GGA-PBE gives LuZrSb (P4/nmm) an E_form of -0.7 eV per atom. rev-vdW-DF2 predicts that 3R-tantalum disulfide (R3m) has an E_form of -1.1 eV per atom. In the lab, TaS2 (phase not stated) shows a formation enthalpy of -84.6 kcal/mol (298 K). r2SCAN+rVV10 gives MgTeO4 (P2/c) an E_form of -1.8 eV per atom. r²SCAN predicts that strontium thioaluminate (I4/m) has an E_form of -1.6 eV per atom. r²SCAN gives Ru4SiP (P4mm) an E_form of -0.3 eV per atom. vdW-DF-cx gives Tl₂PtSe₄ (I4/m) an E_form of -0.2 eV per atom. r²SCAN gives Na₅O(OH)₃ (Cm) an E_form of -1.4 eV per atom. r²SCAN gives Th₂ZnSb₂N₂ (C2) an E_form of -1.2 eV per atom. r²SCAN gives Sr2NdNi4 (R-3m) an E_form of -0.1 eV per atom. HSE06+D3 predicts that CuOCl (Pmmn) has an E_form of -0.3 eV per atom. r2SCAN+rVV10 gives Na₃ScBr₆ (R3̄) an E_form of -1.8 eV per atom. r²SCAN gives LaPtSi (I4₁md) an E_form of -1.3 eV per atom.